Computed values

Formula & Symmetry & Case & Theory & Remark & Result \\
\hline
reaction Ni(Cp)* + H* → Ni* + CpH* on Ni(111) & - & - & harmonic transition-state theory on RPBE//rev-vdW-DF2 & a lower path, on which other bonds change too, may exist; only an estimate, as no saddle converged & log₁₀(k$_{1}$/s⁻¹), forward step, per site with θ = 1 for each adsorbed reactant, T = 200 °C -8.6; log₁₀(k$_{1}$/s⁻¹), forward step, per site with θ = 1 for each adsorbed reactant, T = 300 °C -5.0; log₁₀(k$_{1}$/s⁻¹), forward step, per site with θ = 1 for each adsorbed reactant, T = 400 °C -2.4; 300 °C reverse rate constant per site at unit coverages, log10(k/s⁻¹) 7.6 \\
(Li, Y)-codoped w-ZnO with Li on 16.7% and Y on 16.7% of cation sites & - & stress-free, Zn$_{32}$Li$_{8}$Y$_{8}$O$_{48}$ SQS supercell, one configuration, monodomain & r2SCAN+rVV10 & this method missed its lab check & 33 component of the piezoelectric strain tensor d 22.7 pm/V; 31 component of the piezoelectric strain tensor d -10.2 pm/V; 15 component of the piezoelectric strain tensor d -11.7 pm/V; effective d33,f of a film clamped by its substrate, along c 10.87 pm/V \\
the reaction Al(CH3CH(CH2)CH3)3* + Ti(N(CH3)2)2Cl2* → Al(CH3CH(CH2)CH3)3Cl* + Ti(N(CH3)2)2Cl* on Al-terminated γ-TiAl(110) & - & - & optB88-vdW//rev-vdW-DF2 & this method puts whole depositions too far uphill & surface reaction energy ΔE, each adsorbate in its own cell -0.11 eV \\
amorphous In-Ga-Zn oxide (In:Ga:Zn = 4:2:3) & - & O atom (bonded to 3 In and 1 Ga; 3.94 Å from the defect) at an O vacancy holding two H (charge 0; as two H on metals; the missing O was bonded to 4 In; nearest metals In at 2.1 Å, In at 2.2 Å, In at 2.6 Å, In at 2.6 Å and In at 3.3 Å) & r2SCAN & such values missed their lab check; a learned potential made the glass & nuclear quadrupole coupling constant C_Q of ¹⁷O 1.48 MHz; quadrupolar asymmetry parameter η$_{Q}$ 0.89 \\
beta-trisilicon tetranitride & - & $\mathrm{H_{i}}$–$\mathrm{C_{N}}$ complex, charge -1, spin 1/2, on the N site with 3 Si at a mean 1.74 Å, about Cs symmetry, nucleus: N with 3 Si at 1.71 to 1.74 Å, 1.74 Å from the atom with the most spin, mean of 2 alike, the higher in isotropic coupling's size of 2 such & HSE06 & this charge is never the stable one & smallest-magnitude principal value of the ¹⁴N hyperfine tensor 41.7 MHz; nitrogen-14 hyperfine interaction tensor eigenvalue with the middle absolute value 42.0 MHz; largest-magnitude principal component of the nitrogen-14 hyperfine interaction 46.5 MHz; core-polarization contribution to the ¹⁴N isotropic hyperfine coupling constant -0.50 MHz \\
zinc-blende GeSi & - & $\mathrm{Ag_{i}}$ & DD-RSH-CAM & a lower state may be missing; this method missed its lab check & most positive thermodynamically stable charge state 1 e; lowest value of q among the stable charge states 0.00 e \\
isolated neutral Zr–Tl atom pair & - & lowest electronic state located, positive if the negative end points away from Tl & scalar-relativistic r2SCAN & - & dipole at 0.8 Å internuclear separation -4.66 D; dipole at 0.9 Å internuclear separation -4.61 D; dipole at 1 Å internuclear separation -5.00 D; dipole at 1.1 Å internuclear separation -5.49 D; dipole at 1.2 Å internuclear separation -5.88 D; dipole at 1.3 Å internuclear separation -0.47 D \\
gaseous BCl(NH3) & - & name: amminechloroboron & ωB97M-V//ωB97X-D3(BJ) & not checked against measurements; the ion is at best metastable; a dipole-bound anion wouldn't show in this basis & adiabatic electron affinity (AEA) with the anion as a loose complex of fragments -0.11 eV \\
NiSi2 & Fm-3m & randomly placed Ni atoms on Si sites, 5.8 per 100 lattice sites, or 9% of the Si sites & PBEsol & - & shortest Ni–Ni distance 2.34 Å; d$_{min}$(Ni–Si) 2.20 Å; shortest Si–Si distance 2.54 Å \\
a-InGaZnO (In:Ga:Zn = 2:2:1) & - & Ga atom (bonded to 4 O; to 5 O without the defect; 3.70 Å from the defect) at interstitial H (charge -1; as H on metal; nearest metals Ga at 1.8 Å, Zn at 1.9 Å, In at 2.0 Å, Ga at 3.3 Å and Zn at 3.7 Å) & r2SCAN & such values missed their lab check; a learned potential made the glass; usually not the lowest form at this charge & C_Q(⁷¹Ga) -9.7 MHz; quadrupolar asymmetry parameter η$_{Q}$ 0.77 \\
wurtzite AlN with B on 16.7% of the cation sites, with the dopants filling whole columns along c & - & stress-free, Al40B8N48 cell & r2SCAN+rVV10 & - & cell volume per cation 19.06 Å3; c/a 1.596; internal parameter u averaged over the cell 0.3831 \\
clean Ru(0001) surface & - & full inhibitor layer of methanesulfonic acid (bound by MeSO3H → CH3SO3* + ½ H2), A = 1.57 nm², θ = 5.7 molecules nm⁻² & r2SCAN+rVV10 & - & surface work function 2.64 eV \\
F⁻-induced Si–O bond scission in the SiO$_{2}$ model cluster Si(OH)F$_{2}$-OSiH$_{3}$ in water & - & no further explicit waters, etchant at 1 mol/L, associative path & r2SCAN-D4/SMD//B3LYP-D4 & this method missed its lab check; with so few waters the separated reactants lie too high, so the etchant seems too reactive & ΔG(separated reactants → reactant complex) at 25 °C -72.0 kJ mol⁻¹; ΔG‡(TS1) vs. separated reactants (Si–F formation + H transfer, 25 °C) -40.9 kJ mol⁻¹; Gibbs free energy change for forming the intermediate adduct from the separated reactants at 25 °C -103.0 kJ mol⁻¹; Gibbs free energy ΔG at 25 °C of the second transition state, in which the Si–O bond breaks and H is transferred, referenced to infinitely separated reactants -17.6 kJ mol⁻¹; G$_{rel}$ of the product complex (25 °C, reference: infinitely separated reactants) -63.6 kJ mol⁻¹ \\
amorphous InGaZnO$_{4}$ quenched at 270 K/ps & - & O atom (bonded to 2 In, 1 Ga and 1 Zn; to 2 In and 1 Ga without the defect; 3.74 Å from the defect) at interstitial H (charge +1; as a hydroxyl; nearest metals Zn at 2.3 Å, Zn at 2.4 Å, Ga at 2.5 Å, Ga at 2.8 Å and In at 3.2 Å) & r2SCAN & not checked against measurements; a learned potential made the glass; without the cell's charged background, about 0.2 eV higher per unit of positive charge; with the core hole its sign may differ & initial-state O 1s core-level shift (CLS) from the mean O binding energy in the defect-free film 0.14 eV; O 1s binding energy shift in the initial-state approximation, relative to the same atom without the defect 0.34 eV \\
a-Al$_{2}$O$_{3}$ (7.2 OH/nm²) & - & reaction Mo(CO)6 → Mo(CO)5* + CO at a full inhibitor layer of benzenethiol (bound by PhSH + OH* → C6H5S* + H2O; 2.7 per nm²), lateral cell area: 1.11 nm² & rev-vdW-DF2//r2SCAN+rVV10 & not checked against measurements; an unconfirmed saddle; one patch of a glass that a learned potential made; the slab has a lower form & transition-state energy relative to the separated reactants 1.94 eV; activation energy from the adsorbed state 2.69 eV \\
polar o-ZrO$_{2}$ with 3.12% of the cations replaced by Ca and 1.56% of the O sites left vacant as compensation & - & fully relaxed Zr$_{31}$CaO$_{63}$ supercell, one special quasi-random structure & HSE06 & - & direction-averaged clamped-strain static permittivity 24.9; low-frequency dielectric constant along [100], the long axis, at constant strain 21.0; static relative permittivity ε$_{r}$ along the b axis at constant strain 26.1; static dielectric constant parallel to the polarization axis c at constant strain 27.4 \\
isolated neutral Li–Os atom pair & - & lowest-energy state found, separate α and β spatial orbitals & scalar-relativistic r2SCAN & - & spin-squared expectation value ⟨S²⟩ at 0.9 Å 0.76; spin-squared expectation value ⟨S²⟩ at 1 Å 0.76; spin-squared expectation value ⟨S²⟩ at 1.1 Å 0.76; spin-squared expectation value ⟨S²⟩ at 1.2 Å 0.77; spin-squared expectation value ⟨S²⟩ at 1.3 Å 3.83; spin-squared expectation value ⟨S²⟩ at 1.4 Å 3.83 \\
a-Ta$_{2}$O$_{5}$ (4.7 OH/nm²) & - & inhibitor layer of 3-hexyne (bound by hexyne + H* → C6H11*), lateral cell area: 1.27 nm² & optB88-vdW//r2SCAN+rVV10 & r2SCAN+rVV10 missed its lab check on layers' densities and losses; one patch of a glass that a learned potential made; the slab has a lower form; this layer may not form & maximum coverage before sites run out or added molecules gain over 0.6 eV less than the first 3.1 molecules per nm² \\
bare Si(100), with buckled dimers (p(2×2)) & - & C atom (bonded to H and 2 C, and to Si of the surface; one of 2 alike) of intact adsorbed MgCp2, coverage 0.85 per nm² & HSE06 ΔSCF on r2SCAN+rVV10 geometries & not checked against measurements; partly dissociated, with a bond stretched by over 18% & chemical shift of the C 1s binding energy against C with H, 2 C and Mg neighbours in magnesocene vapour -0.08 eV \\
polar o-ZrO$_{2}$ with 3.12% of the cations replaced by Ba and 1.56% of the O sites left vacant as compensation & - & coherently strained (111) film, -3% biaxial, disorder represented by one Zr$_{31}$BaO$_{63}$ quasirandom cell, single ferroelectric domain, 1-axis long, 3-axis parallel to the fluorite-referenced polarization & PBEsol & not checked against measurements & elastic stiffness coefficient c11 (Voigt notation) 398 GPa; elastic stiffness coefficient c22 (Voigt notation) 345 GPa; elastic stiffness coefficient c33 (Voigt notation) 320 GPa; elastic stiffness coefficient c23 (Voigt notation) 111 GPa; elastic stiffness coefficient c13 (Voigt notation) 129 GPa; elastic stiffness coefficient c12 (Voigt notation) 168 GPa \\
aqueous [VCl2(OH)(H2O)3] & - & octahedral, triplet & B3LYP-D4/C-PCM with no outer waters & - & V–Cl bond distance 2.378 Å; length of the V–O(H) bond 1.837 Å; length of the shortest V–OH₂ bond 2.123 Å; maximum V–O(water) bond length 2.220 Å \\
H-terminated GaN(0001) apart from the reaction site & - & reaction OH* + H* → O* + H2(g) (elimination from an adsorbed fragment; the group's H leaves with the other site's H) at two neighbouring top atoms (Ga-OH and Ga-H), three-quarters of the surface atoms H-terminated, A = 1.05 nm² per cell & r2SCAN+rVV10 & the surface rearranged as it relaxed & ZPE contribution to the activation energy -0.07 eV; ZPE(separated products) − ZPE(initial state) -0.19 eV \\
clean Cu(111) surface & - & reaction pyrrole → C4H4N* + H* (by C-H scission), in-plane cell area 0.88 nm², pressure of the gas 10 Pa & transition-state theory on rev-vdW-DF2//r2SCAN+rVV10 & this method missed its lab check on sticking probabilities; with estimated vibrations & log10 of the first-order rate constant for reaction of the adsorbed species, in s⁻¹, at 250 °C 0.6 \\
gas-phase dissociative electron attachment e⁻ + GeCl3(OPh) → GeCl3⁻ + OPh & - & - & PBE0-D3(BJ)//ωB97X-D3(BJ) & not checked against measurements & minimum energy thermochemically required for the reaction at 0 K -1.07 eV \\
nitrogen-on-oxygen substitutional defect in amorphous indium-gallium-zinc oxide (In:Ga:Zn molar ratio of 5:1:6) & - & E$_{F}$ at the CB minimum, chemical potentials set to half the N$_{2}$ and O$_{2}$ energies, oxygen site previously 1.82 Å from Ga, 1.85 Å from Zn and 2.06 Å from In & r2SCAN & a learned potential made the glass; not checked against measurements, and a related check on crystals missed; a single hole may be bound too weakly; one site in one model & formation energy in charge state 0 4.37 eV \\
Mn at the Σ5 (210)[001] symmetric tilt grain boundary in bcc Mo & - & one solute atom per 0.89 nm² & PBEsol & only its sign in r2SCAN was checked against measurements; the fracture surfaces are metastable & effect of solute on work of separation, per solute atom, Rice-Wang (positive = cohesion-enhancing, negative = embrittling), ground-state solute site on either fracture surface -0.07 eV \\
gas-phase dissociative electron attachment e⁻ + ScHEt2 → ScHEt + C2H5⁻ & - & - & CCSD(T)//ωB97X-D3(BJ) & not checked against measurements & minimum energy thermochemically required for the reaction at 0 K 3.25 eV \\
gas-phase DEA reaction GeF$_{3}$(NH$_{2}$) + e⁻ → GeF$_{2}$(NH$_{2}$)⁻ + F & - & - & r2SCAN-D4//ωB97X-D3(BJ) & not checked against measurements & minimum energy thermochemically required for the reaction at 0 K 2.58 eV \\
the reaction CH3C(C)OH* → CH2C(C)OH* + H* on Rh(211) & - & - & optB88-vdW//rev-vdW-DF2 & not checked against measurements & surface reaction energy ΔE, each adsorbate in its own cell -0.32 eV \\
isolated neutral Cd–Sb atom pair & - & lowest-energy state found, separate α and β spatial orbitals & scalar-relativistic r2SCAN & - & net number of unpaired spins at a separation of 0.9 Å 1; net number of unpaired spins at a separation of 1 Å 1; net number of unpaired spins at a separation of 1.1 Å 1; net number of unpaired spins at a separation of 1.2 Å 1; net number of unpaired spins at a separation of 1.3 Å 1; net number of unpaired spins at a separation of 1.4 Å 1 \\
BF$_{3}$ adsorbed on bare Ti-terminated TiN(111) & - & coverage 1.08 × 10¹⁴ cm⁻², molecular state & r2SCAN+rVV10 & the slab's magnetism is unchecked; the slab's magnetism is probably much exaggerated & d$_{min}$(B_ads-Ti_surf) 2.43 Å; d$_{min}$(F_ads-Ti_surf) 2.19 Å; largest change in d(B–F) from the free to the adsorbed molecule 0.108 Å \\
H-passivated Ge(100)-2×1 with each dimer atom bonded to one H & - & reaction Ge-H* + GeCl4 → Ge-GeCl3* + HCl, lateral cell area: 1.28 nm² & HSE06-D3(BJ)//r2SCAN+rVV10 & not checked against measurements & net reaction energy with reactants and products at infinite separation -0.71 eV \\